Relaxed structures from a DFT study of the reaction O-SiHCl2* + H2O → O-SiHCl(OH)* + HCl (co-reactant's ligand exchange; following O-H* + SiHCl3 → O-SiHCl2* + HCl; the grafted Si is bonded to one O of the surface) on hydroxylated α-Al2O3(0001), with 15.3 bridging OH per nm²

They can include metastable forms, forms that only their symmetry keeps from distorting, and reference structures, such as a clean host or a free molecule. Many lattices were held, and may come from another functional. Learned potentials proposed many of the starting structures, and made any amorphous part.

A slab (49 Al, 2 Cl, 23 H, 85 O and 1 Si atoms), relaxed in r2SCAN+rVV10 with the first 35 atoms held:
160
Lattice="12.5758 0 0 -6.2879 10.891 0 0 0 22.5" pbc="T T F"
Al 0.001 0 6
Al 8.085 1.556 6
Al 3.594 3.112 6
Al -0.897 4.668 6
Al 7.187 6.224 6
Al 2.696 7.78 6
Al -1.796 9.335 6
O 11.002 0.59 6.137
O 1.299 1.069 6.137
O 3.871 1.453 6.137
O 6.511 2.146 6.137
O 9.383 2.625 6.137
O -0.621 3.009 6.137
O 2.019 3.702 6.137
O 4.892 4.181 6.137
O 7.464 4.565 6.137
O -2.472 5.258 6.137
O 0.401 5.737 6.137
O 2.972 6.121 6.137
O 5.612 6.814 6.137
O -4.091 7.293 6.137
O -1.519 7.677 6.137
O 1.121 8.369 6.137
O 3.994 8.848 6.137
O 6.565 9.233 6.137
O -3.37 9.925 6.137
O -0.498 10.404 6.137
O 2.074 10.788 6.137
Al 5.39 1.038 7.002
Al 0.899 2.594 7.002
Al 8.984 4.149 7.002
Al 4.492 5.705 7.002
Al 0.001 7.261 7.002
Al -4.49 8.817 7.002
Al 3.594 10.373 7.002
Al 2.696 0.517 7.278
Al 10.779 2.074 7.28
Al 6.291 3.63 7.279
Al 1.797 5.19 7.278
Al -2.694 6.743 7.279
Al 5.391 8.299 7.279
Al 0.897 9.856 7.281
O 4.275 0.07 8.276
O 6.787 0.561 8.274
O 9.599 0.932 8.278
O -0.214 1.624 8.28
O 2.296 2.117 8.278
O 5.106 2.487 8.275
O 7.873 3.177 8.28
O 10.386 3.669 8.28
O 0.616 4.044 8.28
O 3.375 4.737 8.282
O 5.891 5.225 8.272
O 8.705 5.596 8.276
O -1.111 6.288 8.28
O 1.398 6.783 8.28
O 4.205 7.152 8.279
O 6.972 7.844 8.275
O -3.094 8.339 8.27
O -0.282 8.71 8.279
O 2.476 9.402 8.279
O 4.99 9.894 8.272
O -4.777 10.269 8.273
Al 3.597 3.112 9.141
Al -0.896 4.67 9.148
Al 7.192 6.219 9.144
Al 6.286 10.888 9.144
Al 8.086 1.553 9.158
Al 2.692 7.783 9.153
Al -1.797 9.335 9.152
Al 5.39 1.036 9.608
Al 0.899 2.592 9.601
Al 8.989 4.145 9.612
Al 4.49 5.708 9.603
Al -0.007 7.267 9.613
Al -4.488 8.814 9.603
Al 3.584 10.374 9.609
O 4.715 4.071 10.445
O 5.803 6.695 10.449
O 3.815 8.739 10.447
O -3.186 9.82 10.444
O 8.355 0.124 10.458
O 11.188 0.474 10.461
O 1.107 0.964 10.465
O 3.859 1.685 10.461
O 6.697 2.034 10.463
O 9.203 2.518 10.47
O -0.609 3.225 10.472
O 2.197 3.595 10.47
O 7.471 4.785 10.46
O -2.276 5.14 10.473
O 0.226 5.637 10.473
O 2.963 6.356 10.472
O 8.3 7.179 10.453
O -1.535 7.895 10.451
O 1.303 8.248 10.484
O 6.563 9.451 10.451
O -0.691 10.301 10.455
Al 2.693 0.513 11.363
Al 10.783 2.066 11.389
Al 6.299 3.623 11.383
Al 1.816 5.209 11.376
Al -2.699 6.743 11.392
Al 5.4 8.284 11.378
Al 0.889 9.852 11.411
Al 8.06 1.561 11.734
Al 3.593 3.14 11.695
Al -0.885 4.667 11.711
Al 7.165 6.234 11.705
Al 2.705 7.824 11.727
Al -1.809 9.363 11.721
Al 6.254 10.873 11.71
O -1.279 6.229 12.539
O 4.249 7.313 12.527
O -4.762 10.453 12.543
O 4.041 0.01 12.601
O 6.91 0.441 12.585
O 9.614 1.102 12.562
O -0.426 1.495 12.641
H 0.425 1.954 12.65
O 2.39 2.071 12.615
O 5.108 2.653 12.558
O 7.659 3.091 12.626
O -1.994 3.544 12.626
O 3.208 4.675 12.564
O 6.037 5.106 12.589
H 3.964 5.289 12.593
O 8.694 5.78 12.596
O 6.78 7.762 12.605
H -0.148 7.976 12.608
O -2.966 8.236 12.564
H 7.542 8.367 12.601
O -0.284 8.936 12.605
O 2.292 9.344 12.59
O 5.134 9.756 12.591
H 3.036 9.968 12.633
H 4.812 0.604 12.651
H 8.408 3.71 12.67
O 0.658 4.375 12.651
O 1.623 6.719 12.736
H 1.079 3.542 12.895
H 7.154 0.086 13.445
H 2.77 1.764 13.445
H -1.591 3.233 13.442
H 6.406 4.838 13.435
H 5.468 9.474 13.446
H 9.765 1.308 13.485
H 5.281 2.892 13.47
H -1.339 6.218 13.497
H 8.748 6.154 13.479
H 4.372 7.509 13.459
H -2.767 8.164 13.504
H -4.551 10.582 13.468
Si 1.599 6.313 14.288
H 2.012 5.004 14.786
O 0.076 6.602 14.919
H -1.062 7.993 15.22
Cl 2.839 7.599 15.381
Cl -2.175 8.459 15.732
H -0.003 6.265 15.819

A slab (49 Al, 2 Cl, 23 H, 85 O and 1 Si atoms), relaxed in r2SCAN+rVV10 with the first 35 atoms held:
160
Lattice="12.5758 0 0 -6.2879 10.891 0 0 0 22.5" pbc="T T F"
Al 0.001 0 6
Al 8.085 1.556 6
Al 3.594 3.112 6
Al -0.897 4.668 6
Al 7.187 6.224 6
Al 2.696 7.78 6
Al -1.796 9.335 6
O 11.002 0.59 6.137
O 1.299 1.069 6.137
O 3.871 1.453 6.137
O 6.511 2.146 6.137
O 9.383 2.625 6.137
O -0.621 3.009 6.137
O 2.019 3.702 6.137
O 4.892 4.181 6.137
O 7.464 4.565 6.137
O -2.472 5.258 6.137
O 0.401 5.737 6.137
O 2.972 6.121 6.137
O 5.612 6.814 6.137
O -4.091 7.293 6.137
O -1.519 7.677 6.137
O 1.121 8.369 6.137
O 3.994 8.848 6.137
O 6.565 9.233 6.137
O -3.37 9.925 6.137
O -0.498 10.404 6.137
O 2.074 10.788 6.137
Al 5.39 1.038 7.002
Al 0.899 2.594 7.002
Al 8.984 4.149 7.002
Al 4.492 5.705 7.002
Al 0.001 7.261 7.002
Al -4.49 8.817 7.002
Al 3.594 10.373 7.002
Al 2.695 0.519 7.277
Al 10.779 2.074 7.278
Al 6.29 3.631 7.279
Al 1.798 5.187 7.279
Al -2.695 6.742 7.279
Al 5.391 8.299 7.28
Al 0.899 9.856 7.278
O 4.279 0.067 8.275
O 6.79 0.559 8.277
O 9.598 0.932 8.278
O -0.215 1.623 8.277
O 2.297 2.114 8.272
O 5.109 2.487 8.276
O 7.871 3.178 8.279
O 10.381 3.672 8.275
O 0.617 4.047 8.278
O 3.376 4.737 8.284
O 5.888 5.225 8.271
O 8.702 5.598 8.276
O -1.11 6.289 8.283
O 1.398 6.784 8.282
O 4.202 7.151 8.285
O 6.97 7.847 8.273
O -3.091 8.338 8.273
O -0.28 8.71 8.282
O 2.474 9.403 8.281
O 4.989 9.895 8.275
O -4.774 10.268 8.273
Al 3.598 3.106 9.146
Al -0.898 4.664 9.145
Al 7.185 6.221 9.147
Al -1.796 9.336 9.147
Al -6.286 10.89 9.149
Al 8.087 1.557 9.152
Al 2.692 7.784 9.152
Al 5.393 1.036 9.608
Al 0.897 2.589 9.602
Al 8.982 4.153 9.609
Al 4.487 5.704 9.612
Al -0.002 7.264 9.61
Al -4.493 8.818 9.603
Al 3.592 10.377 9.608
O -0.623 3.239 10.448
O 2.214 3.576 10.448
O 5.802 6.698 10.446
O 8.293 7.184 10.447
O -3.184 9.82 10.448
O 8.364 0.121 10.465
O 11.187 0.482 10.462
O 1.111 0.964 10.459
O 3.874 1.673 10.458
O 6.7 2.031 10.466
O 9.201 2.523 10.464
O 4.71 4.072 10.458
O 7.462 4.786 10.457
O -2.28 5.151 10.467
O 0.232 5.646 10.484
O 2.945 6.34 10.491
O -1.525 7.897 10.464
O 1.303 8.248 10.492
O 3.803 8.74 10.451
O 6.564 9.461 10.451
O -0.681 10.296 10.461
Al 2.694 0.516 11.382
Al 10.785 2.081 11.386
Al 6.295 3.63 11.387
Al 1.817 5.143 11.379
Al -2.721 6.745 11.386
Al 5.404 8.3 11.372
Al 0.902 9.856 11.39
Al 12.551 0.02 11.72
Al 8.069 1.579 11.722
Al 3.587 3.119 11.713
Al -0.904 4.69 11.705
Al 7.163 6.241 11.717
Al 2.701 7.798 11.72
Al -1.83 9.354 11.71
O 0.645 4.229 12.518
O 4.256 7.318 12.497
O 6.949 0.437 12.611
H 4.816 0.605 12.644
O 9.612 1.114 12.568
O -0.418 1.55 12.617
O 2.446 2.002 12.596
H 0.349 2.149 12.628
O 5.121 2.648 12.563
O 7.664 3.1 12.623
O -2.022 3.575 12.612
O 3.171 4.643 12.601
O 6.036 5.11 12.6
H 3.916 5.268 12.643
O 8.701 5.778 12.566
O -1.292 6.23 12.611
H -0.613 6.926 12.554
O 6.769 7.772 12.603
O -2.967 8.233 12.561
H 7.532 8.376 12.624
O -0.286 8.879 12.564
O 2.282 9.312 12.634
O 5.131 9.782 12.588
O -4.769 10.441 12.555
O -2.221 10.874 12.62
H 8.409 3.726 12.655
H 3.044 9.92 12.671
O 1.635 6.725 12.828
H 7.341 0.163 13.445
H 2.819 1.724 13.437
H -1.629 3.285 13.441
H 0.847 4.34 13.45
H 6.418 4.846 13.442
H 4.441 7.419 13.432
H 5.475 9.481 13.434
H 9.776 1.37 13.476
H 5.285 2.908 13.471
H 8.838 6.016 13.492
H -2.815 8.036 13.494
H -0.209 9.202 13.464
H -4.601 10.669 13.47
H -1.892 6.363 14.187
Si 1.528 6.968 14.4
H 0.686 8.088 14.829
O -2.521 6.677 14.886
Cl 0.689 5.347 15.409
Cl 3.308 7.229 15.421
H -2.134 6.441 15.733

A slab (49 Al, 2 Cl, 23 H, 85 O and 1 Si atoms), relaxed in r2SCAN+rVV10 with the first 35 atoms held:
160
Lattice="12.5758 0 0 -6.2879 10.891 0 0 0 22.5" pbc="T T F"
Al 0.001 0 6
Al 8.085 1.556 6
Al 3.594 3.112 6
Al -0.897 4.668 6
Al 7.187 6.224 6
Al 2.696 7.78 6
Al -1.796 9.335 6
O 11.002 0.59 6.137
O 1.299 1.069 6.137
O 3.871 1.453 6.137
O 6.511 2.146 6.137
O 9.383 2.625 6.137
O -0.621 3.009 6.137
O 2.019 3.702 6.137
O 4.892 4.181 6.137
O 7.464 4.565 6.137
O -2.472 5.258 6.137
O 0.401 5.737 6.137
O 2.972 6.121 6.137
O 5.612 6.814 6.137
O -4.091 7.293 6.137
O -1.519 7.677 6.137
O 1.121 8.369 6.137
O 3.994 8.848 6.137
O 6.565 9.233 6.137
O -3.37 9.925 6.137
O -0.498 10.404 6.137
O 2.074 10.788 6.137
Al 5.39 1.038 7.002
Al 0.899 2.594 7.002
Al 8.984 4.149 7.002
Al 4.492 5.705 7.002
Al 0.001 7.261 7.002
Al -4.49 8.817 7.002
Al 3.594 10.373 7.002
Al 2.696 0.518 7.277
Al 10.779 2.074 7.278
Al 6.29 3.631 7.278
Al 1.798 5.19 7.279
Al -2.694 6.742 7.279
Al 5.391 8.298 7.279
Al 0.899 9.855 7.279
O 4.275 0.068 8.281
O 6.787 0.559 8.277
O 9.598 0.932 8.277
O -0.214 1.623 8.278
O 2.296 2.116 8.278
O 5.105 2.486 8.278
O 7.871 3.176 8.277
O 10.384 3.669 8.274
O 0.617 4.047 8.281
O 3.375 4.737 8.283
O 5.888 5.224 8.27
O 8.703 5.597 8.275
O -1.109 6.291 8.279
O 1.399 6.785 8.28
O 4.204 7.152 8.282
O 6.972 7.845 8.274
O -3.092 8.339 8.274
O -0.281 8.712 8.281
O 2.476 9.403 8.279
O 4.99 9.895 8.273
O -4.774 10.269 8.276
Al 3.596 3.112 9.144
Al -0.899 4.668 9.144
Al 7.188 6.217 9.147
Al 6.287 10.89 9.146
Al 8.087 1.556 9.153
Al 2.693 7.785 9.156
Al -1.796 9.333 9.153
Al 5.39 1.036 9.609
Al 0.897 2.592 9.602
Al 8.986 4.148 9.61
Al 4.491 5.709 9.607
Al -0.001 7.269 9.611
Al -4.492 8.813 9.602
Al 3.588 10.375 9.607
O 7.463 4.783 10.45
O 5.808 6.694 10.444
O 3.807 8.742 10.448
O 6.563 9.455 10.448
O 8.36 0.123 10.461
O 11.186 0.477 10.462
O 1.107 0.965 10.466
O 3.863 1.678 10.468
O 6.696 2.032 10.463
O 9.202 2.518 10.465
O -0.616 3.227 10.459
O 2.208 3.587 10.465
O 4.711 4.072 10.455
O -2.268 5.145 10.454
O 0.234 5.649 10.482
O 2.956 6.349 10.479
O 8.299 7.181 10.451
O -1.528 7.898 10.458
O 1.31 8.251 10.483
O -3.188 9.814 10.458
O -0.689 10.299 10.464
Al 2.686 0.514 11.372
Al 10.785 2.073 11.399
Al 6.3 3.628 11.384
Al 1.823 5.188 11.379
Al -2.707 6.735 11.379
Al 5.402 8.286 11.37
Al 0.9 9.857 11.393
Al 8.067 1.575 11.724
Al 3.595 3.134 11.703
Al -0.884 4.672 11.701
Al 7.172 6.236 11.718
Al 2.699 7.817 11.734
Al -1.825 9.361 11.723
Al 6.248 10.876 11.712
O 8.711 5.771 12.543
O 4.256 7.314 12.492
O -0.278 8.878 12.537
O -4.768 10.452 12.547
O 4.046 0.006 12.617
O 6.932 0.446 12.599
H 4.808 0.612 12.647
O 9.61 1.113 12.571
O -0.435 1.496 12.637
O 2.397 2.059 12.617
O 5.112 2.649 12.565
O 7.662 3.099 12.618
O -2.017 3.57 12.588
H 8.407 3.726 12.641
O 0.659 4.345 12.587
O 3.196 4.66 12.6
O 6.038 5.108 12.594
H 3.956 5.27 12.62
O -1.293 6.216 12.599
H -0.606 6.907 12.586
O 6.772 7.764 12.603
O -2.952 8.225 12.587
H 7.541 8.359 12.628
O 2.278 9.332 12.623
O 5.125 9.758 12.586
H 0.403 1.975 12.651
H 3.03 9.95 12.661
O 1.646 6.716 12.79
H 1.072 3.538 12.912
H 2.779 1.758 13.449
H 6.403 4.852 13.447
H 4.434 7.405 13.43
H 5.454 9.464 13.439
H 7.277 0.162 13.45
H 9.77 1.358 13.483
H 5.284 2.909 13.472
H -1.76 3.391 13.497
H 8.89 5.863 13.49
H -2.695 7.961 13.475
H -0.105 9.005 13.473
H -4.583 10.605 13.473
H -1.852 5.823 14.189
Si 1.649 6.398 14.361
H 1.311 5.063 14.833
O -2.465 5.593 14.927
Cl 0.266 7.631 15.344
Cl 3.401 6.878 15.369
H -2.103 6.035 15.701

A slab (49 Al, 2 Cl, 23 H, 85 O and 1 Si atoms), relaxed in r2SCAN+rVV10 with the first 35 atoms held:
160
Lattice="12.5758 0 0 -6.2879 10.891 0 0 0 22.5" pbc="T T F"
Al 0.001 0 6
Al 8.085 1.556 6
Al 3.594 3.112 6
Al -0.897 4.668 6
Al 7.187 6.224 6
Al 2.696 7.78 6
Al -1.796 9.335 6
O 11.002 0.59 6.137
O 1.299 1.069 6.137
O 3.871 1.453 6.137
O 6.511 2.146 6.137
O 9.383 2.625 6.137
O -0.621 3.009 6.137
O 2.019 3.702 6.137
O 4.892 4.181 6.137
O 7.464 4.565 6.137
O -2.472 5.258 6.137
O 0.401 5.737 6.137
O 2.972 6.121 6.137
O 5.612 6.814 6.137
O -4.091 7.293 6.137
O -1.519 7.677 6.137
O 1.121 8.369 6.137
O 3.994 8.848 6.137
O 6.565 9.233 6.137
O -3.37 9.925 6.137
O -0.498 10.404 6.137
O 2.074 10.788 6.137
Al 5.39 1.038 7.002
Al 0.899 2.594 7.002
Al 8.984 4.149 7.002
Al 4.492 5.705 7.002
Al 0.001 7.261 7.002
Al -4.49 8.817 7.002
Al 3.594 10.373 7.002
Al 2.696 0.518 7.277
Al 10.779 2.074 7.278
Al 6.29 3.631 7.278
Al 1.797 5.188 7.279
Al -2.695 6.742 7.279
Al 5.391 8.299 7.281
Al 0.899 9.856 7.278
O 4.277 0.066 8.274
O 6.789 0.56 8.275
O 9.599 0.932 8.277
O -0.214 1.623 8.278
O 2.296 2.115 8.271
O 5.109 2.488 8.273
O 7.87 3.179 8.279
O 10.38 3.671 8.274
O 0.617 4.047 8.279
O 3.376 4.738 8.283
O 5.889 5.226 8.273
O 8.701 5.599 8.278
O -1.109 6.287 8.282
O 1.4 6.782 8.284
O 4.202 7.151 8.288
O 6.971 7.846 8.277
O -3.092 8.338 8.273
O -0.279 8.709 8.279
O 2.476 9.403 8.28
O 4.991 9.894 8.276
O -4.774 10.268 8.275
Al 3.597 3.107 9.136
Al -0.9 4.662 9.147
Al -1.795 9.335 9.146
Al 8.087 1.556 9.153
Al 7.186 6.221 9.151
Al 2.692 7.787 9.156
Al -6.285 10.89 9.15
Al 5.393 1.036 9.607
Al 0.895 2.589 9.603
Al 8.978 4.15 9.609
Al 4.489 5.706 9.611
Al -0.001 7.265 9.609
Al -4.492 8.818 9.605
Al 3.593 10.377 9.608
O 3.865 1.671 10.445
O 2.214 3.583 10.449
O 8.362 0.122 10.46
O 11.189 0.481 10.461
O 1.113 0.965 10.463
O 6.699 2.034 10.462
O 9.201 2.521 10.462
O -0.623 3.24 10.45
O 4.706 4.074 10.458
O 7.461 4.788 10.463
O -2.282 5.148 10.461
O 0.229 5.645 10.486
O 2.95 6.337 10.501
O 5.802 6.7 10.452
O 8.297 7.187 10.458
O -1.526 7.898 10.452
O 1.311 8.246 10.485
O 3.806 8.74 10.454
O 6.566 9.46 10.455
O -3.186 9.814 10.458
O -0.682 10.297 10.452
Al 2.696 0.516 11.393
Al 10.785 2.079 11.384
Al 6.294 3.625 11.402
Al 1.808 5.15 11.364
Al -2.705 6.745 11.38
Al 5.403 8.301 11.375
Al 0.901 9.858 11.387
Al 12.554 0.02 11.721
Al 8.066 1.577 11.724
Al 3.594 3.104 11.688
Al -0.92 4.7 11.716
Al 7.162 6.24 11.721
Al 2.694 7.81 11.733
Al -1.821 9.361 11.707
O 5.119 2.653 12.547
O 0.642 4.236 12.519
O 4.251 7.323 12.508
O -0.276 8.875 12.53
O 6.937 0.442 12.597
O 9.613 1.109 12.561
O -0.416 1.549 12.617
O 2.448 2.017 12.596
H 0.359 2.136 12.616
O 7.668 3.1 12.623
O -2.029 3.566 12.607
H 8.418 3.72 12.648
O 3.188 4.648 12.614
O 6.026 5.115 12.598
H 3.942 5.272 12.593
O 8.706 5.768 12.559
O -1.321 6.225 12.616
H -0.633 6.911 12.588
O 6.77 7.768 12.615
O -2.944 8.227 12.595
H 7.528 8.378 12.644
O 2.279 9.326 12.626
O 5.136 9.781 12.591
O -4.767 10.443 12.563
O -2.221 10.877 12.612
H 4.814 0.609 12.651
H 3.032 9.944 12.659
O 1.629 6.725 12.818
H -1.653 3.277 13.442
H 4.442 7.436 13.44
H -2.575 7.965 13.444
H 5.484 9.49 13.438
H 7.28 0.168 13.452
H 9.775 1.344 13.476
H 2.801 1.8 13.467
H 5.185 2.833 13.491
H 0.847 4.249 13.453
H 6.356 4.826 13.454
H 8.874 6.014 13.469
H -0.134 9.084 13.456
H -4.589 10.682 13.473
H 3.473 3.948 14.258
Si 1.573 6.564 14.402
H 1.108 5.247 14.863
O 3.779 3.336 14.961
Cl 3.367 6.811 15.416
Cl 0.323 7.885 15.382
H 3.82 3.871 15.759

A slab (49 Al, 2 Cl, 23 H, 85 O and 1 Si atoms), relaxed in r2SCAN+rVV10 with the first 35 atoms held:
160
Lattice="12.5758 0 0 -6.2879 10.891 0 0 0 22.5" pbc="T T F"
Al 0.001 0 6
Al 8.085 1.556 6
Al 3.594 3.112 6
Al -0.897 4.668 6
Al 7.187 6.224 6
Al 2.696 7.78 6
Al -1.796 9.335 6
O 11.002 0.59 6.137
O 1.299 1.069 6.137
O 3.871 1.453 6.137
O 6.511 2.146 6.137
O 9.383 2.625 6.137
O -0.621 3.009 6.137
O 2.019 3.702 6.137
O 4.892 4.181 6.137
O 7.464 4.565 6.137
O -2.472 5.258 6.137
O 0.401 5.737 6.137
O 2.972 6.121 6.137
O 5.612 6.814 6.137
O -4.091 7.293 6.137
O -1.519 7.677 6.137
O 1.121 8.369 6.137
O 3.994 8.848 6.137
O 6.565 9.233 6.137
O -3.37 9.925 6.137
O -0.498 10.404 6.137
O 2.074 10.788 6.137
Al 5.39 1.038 7.002
Al 0.899 2.594 7.002
Al 8.984 4.149 7.002
Al 4.492 5.705 7.002
Al 0.001 7.261 7.002
Al -4.49 8.817 7.002
Al 3.594 10.373 7.002
Al 2.696 0.518 7.277
Al 10.779 2.074 7.279
Al 6.29 3.631 7.278
Al 1.798 5.19 7.279
Al -2.694 6.743 7.28
Al 5.391 8.298 7.279
Al 0.898 9.855 7.279
O 4.276 0.068 8.279
O 6.787 0.56 8.277
O 9.598 0.932 8.277
O -0.214 1.624 8.277
O 2.296 2.115 8.277
O 5.106 2.487 8.278
O 7.871 3.176 8.278
O 10.384 3.67 8.277
O 0.617 4.047 8.281
O 3.375 4.737 8.283
O 5.889 5.224 8.27
O 8.704 5.597 8.276
O -1.11 6.29 8.282
O 1.399 6.784 8.28
O 4.204 7.152 8.282
O 6.972 7.845 8.273
O -3.092 8.339 8.273
O -0.281 8.711 8.281
O 2.476 9.403 8.279
O 4.99 9.895 8.273
O -4.775 10.269 8.274
Al 3.597 3.111 9.142
Al -0.898 4.668 9.149
Al 7.188 6.219 9.145
Al 6.287 10.889 9.144
Al 8.086 1.556 9.154
Al 2.693 7.784 9.156
Al -1.796 9.335 9.154
Al 5.39 1.035 9.609
Al 0.898 2.592 9.6
Al 8.987 4.149 9.611
Al 4.491 5.708 9.607
Al -0.002 7.27 9.611
Al -4.49 8.813 9.602
Al 3.587 10.375 9.607
O 5.807 6.694 10.443
O 8.298 7.179 10.446
O 3.808 8.741 10.448
O 6.563 9.455 10.447
O 8.359 0.124 10.461
O 11.186 0.477 10.46
O 1.106 0.966 10.465
O 3.864 1.679 10.467
O 6.696 2.033 10.465
O 9.202 2.52 10.467
O -0.616 3.228 10.458
O 2.208 3.587 10.461
O 4.712 4.072 10.454
O 7.465 4.783 10.455
O -2.272 5.143 10.469
O 0.232 5.65 10.485
O 2.956 6.349 10.48
O -1.529 7.898 10.458
O 1.31 8.251 10.483
O -3.187 9.818 10.451
O -0.689 10.298 10.464
Al 2.687 0.514 11.368
Al 10.785 2.073 11.389
Al 6.3 3.627 11.386
Al 1.823 5.187 11.377
Al -2.708 6.741 11.386
Al 5.404 8.287 11.369
Al 0.898 9.856 11.394
Al 8.066 1.575 11.726
Al 3.595 3.132 11.7
Al -0.885 4.674 11.713
Al 7.171 6.235 11.712
Al 2.701 7.819 11.733
Al -1.83 9.358 11.727
Al 6.249 10.876 11.711
O 4.257 7.32 12.495
O -0.28 8.876 12.535
O -4.768 10.454 12.544
O 4.044 0.006 12.616
O 6.932 0.445 12.6
H 4.809 0.61 12.646
O 9.613 1.111 12.566
O -0.432 1.5 12.636
H 0.411 1.97 12.641
O 2.395 2.058 12.614
O 5.111 2.65 12.566
O 7.661 3.098 12.622
O -2.003 3.561 12.612
O 0.665 4.335 12.582
O 3.191 4.654 12.595
O 6.035 5.109 12.592
H 3.951 5.263 12.628
O 8.707 5.77 12.564
O -1.28 6.223 12.605
H -0.599 6.92 12.553
O 6.775 7.763 12.6
O -2.965 8.228 12.569
H 7.547 8.357 12.617
O 2.28 9.335 12.617
O 5.128 9.759 12.586
H 8.403 3.728 12.657
H 3.031 9.954 12.652
O 1.65 6.72 12.792
H 1.087 3.529 12.896
H 2.777 1.753 13.444
H 6.397 4.856 13.446
H 4.446 7.387 13.432
H 5.461 9.462 13.437
H 7.273 0.155 13.451
H 9.77 1.348 13.48
H 5.278 2.911 13.472
H -1.637 3.298 13.461
H 8.824 6.013 13.491
H -2.805 7.99 13.494
H -0.107 8.995 13.473
H -4.575 10.591 13.471
H -1.887 6.365 14.196
Si 1.647 6.429 14.367
H 1.034 5.194 14.838
O -2.542 6.631 14.889
Cl 3.481 6.527 15.334
Cl 0.578 7.92 15.38
H -2.031 6.831 15.679

A slab (49 Al, 2 Cl, 21 H, 84 O and 1 Si atoms), relaxed in r2SCAN+rVV10 with the first 35 atoms held:
157
Lattice="12.5758 0 0 -6.2879 10.891 0 0 0 22.5" pbc="T T F"
Al 0.001 0 6
Al 8.085 1.556 6
Al 3.594 3.112 6
Al -0.897 4.668 6
Al 7.187 6.224 6
Al 2.696 7.78 6
Al -1.796 9.335 6
O 11.002 0.59 6.137
O 1.299 1.069 6.137
O 3.871 1.453 6.137
O 6.511 2.146 6.137
O 9.383 2.625 6.137
O -0.621 3.009 6.137
O 2.019 3.702 6.137
O 4.892 4.181 6.137
O 7.464 4.565 6.137
O -2.472 5.258 6.137
O 0.401 5.737 6.137
O 2.972 6.121 6.137
O 5.612 6.814 6.137
O -4.091 7.293 6.137
O -1.519 7.677 6.137
O 1.121 8.369 6.137
O 3.994 8.848 6.137
O 6.565 9.233 6.137
O -3.37 9.925 6.137
O -0.498 10.404 6.137
O 2.074 10.788 6.137
Al 5.39 1.038 7.002
Al 0.899 2.594 7.002
Al 8.984 4.149 7.002
Al 4.492 5.705 7.002
Al 0.001 7.261 7.002
Al -4.49 8.817 7.002
Al 3.594 10.373 7.002
Al 2.696 0.518 7.278
Al 10.779 2.075 7.278
Al 6.29 3.631 7.278
Al 1.797 5.189 7.28
Al -2.694 6.742 7.279
Al 5.39 8.298 7.279
Al 0.899 9.855 7.279
O 4.274 0.069 8.28
O 6.787 0.56 8.276
O 9.599 0.932 8.277
O -0.214 1.623 8.278
O 2.296 2.116 8.278
O 5.105 2.487 8.278
O 7.871 3.176 8.278
O 10.384 3.668 8.275
O 0.617 4.046 8.282
O 3.375 4.737 8.284
O 5.889 5.224 8.271
O 8.703 5.598 8.275
O -1.109 6.289 8.281
O 1.399 6.785 8.28
O 4.204 7.152 8.283
O 6.972 7.845 8.275
O -3.093 8.34 8.272
O -0.28 8.713 8.278
O 2.476 9.403 8.279
O 4.991 9.894 8.273
O -4.775 10.269 8.276
Al 12.575 -0.001 9.146
Al 3.595 3.112 9.144
Al 7.189 6.218 9.146
Al -1.795 9.333 9.149
Al 8.086 1.554 9.152
Al -0.898 4.667 9.152
Al 2.692 7.784 9.156
Al 5.389 1.037 9.608
Al 0.897 2.594 9.603
Al 8.986 4.146 9.607
Al 4.488 5.709 9.608
Al -0.001 7.267 9.612
Al -4.492 8.813 9.603
Al 3.588 10.373 9.607
O 5.808 6.694 10.446
O -1.528 7.904 10.449
O 8.359 0.123 10.459
O 11.187 0.475 10.461
O 1.106 0.964 10.466
O 3.862 1.681 10.467
O 6.697 2.034 10.462
O 9.202 2.518 10.465
O -0.614 3.228 10.464
O 2.204 3.589 10.469
O 4.712 4.073 10.453
O 7.467 4.785 10.455
O -2.276 5.137 10.455
O 0.229 5.648 10.484
O 2.954 6.349 10.479
O 8.302 7.183 10.454
O 1.309 8.253 10.481
O 3.808 8.741 10.45
O 6.561 9.452 10.451
O -3.189 9.815 10.457
O -0.689 10.301 10.462
Al 2.686 0.517 11.371
Al 10.787 2.071 11.389
Al 6.299 3.627 11.382
Al 1.815 5.193 11.387
Al -2.694 6.736 11.372
Al 5.4 8.283 11.375
Al 0.899 9.858 11.392
Al 8.069 1.574 11.722
Al 3.594 3.137 11.702
Al -0.899 4.682 11.721
Al 7.17 6.236 11.713
Al 2.696 7.816 11.734
Al -1.826 9.364 11.717
Al 6.249 10.873 11.713
O 4.253 7.31 12.498
O -0.281 8.887 12.538
O -4.766 10.449 12.544
O 4.045 0.009 12.613
O 6.933 0.449 12.598
H 4.807 0.615 12.642
O 9.613 1.104 12.563
O -0.429 1.497 12.637
H 0.416 1.966 12.64
O 2.395 2.061 12.616
O 5.113 2.648 12.561
O 7.664 3.097 12.621
O -2.011 3.55 12.608
H 8.411 3.721 12.646
O 0.651 4.355 12.606
O 3.198 4.662 12.595
O 6.04 5.106 12.593
H 3.952 5.279 12.615
O 8.712 5.758 12.551
O -1.331 6.214 12.587
H -0.63 6.886 12.607
O 6.777 7.76 12.608
O -2.944 8.225 12.602
H 7.542 8.36 12.632
O 2.275 9.333 12.619
O 5.126 9.755 12.588
H 3.027 9.951 12.658
O 1.639 6.716 12.78
H 1.063 3.547 12.926
H 7.281 0.159 13.446
H 2.773 1.757 13.448
H 6.413 4.837 13.438
H 4.41 7.428 13.437
H -2.56 7.944 13.439
H 5.446 9.469 13.448
H 9.772 1.345 13.477
H 5.287 2.9 13.469
H -1.639 3.298 13.458
H 8.897 5.998 13.46
H -0.114 9.006 13.475
H -4.568 10.579 13.471
Si 1.619 6.416 14.358
H 1.53 5.044 14.837
Cl 0.047 7.411 15.291
Cl 3.261 7.197 15.377
